Fe adatom on a free-standing 1H-MoSe2 monolayer containing a single top-layer Se vacancy by HSE06+rVV10 on r²SCAN+rVV10 geometries (remark: not checked against measurements) -> Ea for penetration of the sheet from above, from the landing site 2.44 eV, energy barrier for penetration through the sheet from below, measured from the landing site 0.40 eV
single Zr atom on free-standing ML 1H-WS2 with one empty S column by r²SCAN+rVV10 (remark: not checked against measurements) -> out-of-plane migration barrier through the layer from the landing site 4.96 eV
lone Ag atom on free-standing trigonal-prismatic (1H) monolayer MoS2 with two O replacing the stacked S pair of one column by HSE06+rVV10 on r²SCAN+rVV10 geometries (remark: not checked against measurements) -> out-of-plane migration barrier through the layer from the landing site 5.53 eV
one Au atom on free-standing monolayer graphene with a pore from four removed atoms (one C and its three nearest neighbours) edged by 6 atoms each bearing one H by rev-vdW-DF2 on r²SCAN+rVV10 geometries (remark: not checked against measurements; the highest hop lies on one face, not in the crossing) -> out-of-plane migration barrier through the layer from the landing site 1.28 eV
free-standing h-BN monolayer with one six-membered ring removed, plus one Ga adatom by r²SCAN+rVV10 (remark: not checked against measurements; the atom falls into the opening, which then holds it; leaving the opening costs more) -> out-of-plane migration barrier through the layer from the landing site 0.00 eV
single Fe atom on suspended single-layer GaSe with one V_Se in the top face by HSE06+rVV10 on r²SCAN+rVV10 geometries (remark: not checked against measurements; a trap on the path costs more to leave; from below, a trap on the path costs more to leave; leaving the opening costs more) -> Ea for penetration of the sheet from above, from the landing site 1.30 eV, energy barrier for penetration through the sheet from below, measured from the landing site 0.00 eV
one W atom on free-standing monolayer GaSe with one Se vacancy in the upper face by RPBE on r²SCAN+rVV10 geometries (remark: not checked against measurements; a trap on the path costs more to leave; assumes that the spin changes freely; leaving the opening costs more) -> Ea for penetration of the sheet from above, from the landing site 2.40 eV, energy barrier for penetration through the sheet from below, measured from the landing site 3.25 eV
single Nb atom on free-standing graphene with a 3-atom vacancy cluster (trivacancy) by r²SCAN+rVV10 (remark: not checked against measurements; leaving the opening costs more) -> out-of-plane migration barrier through the layer from the landing site 0.00 eV
one Ni atom on free-standing monolayer 1H-WS2 with two neighbouring empty S columns by rev-vdW-DF2 on r²SCAN+rVV10 geometries (remark: not checked against measurements) -> out-of-plane migration barrier through the layer from the landing site 1.91 eV
one Sb atom on suspended single-layer 1H-WS2 with a pair of neighbouring V_S in the upper face by r²SCAN+rVV10 (remark: not checked against measurements) -> Ea for penetration of the sheet from above, from the landing site 7.08 eV, energy barrier for penetration through the sheet from below, measured from the landing site 4.30 eV
Ir adatom on free-standing graphene with a divacancy having 4 edge C atoms substituted by O by rev-vdW-DF2 on r²SCAN+rVV10 geometries (remark: not checked against measurements; a trap on the path costs more to leave) -> out-of-plane migration barrier through the layer from the landing site 0.85 eV
free-standing h-BN monolayer with one B vacancy and one Cr adatom, at 2% biaxial tensile strain by rev-vdW-DF2 on r²SCAN+rVV10 geometries (remark: not checked against measurements) -> out-of-plane migration barrier through the layer from the landing site 1.10 eV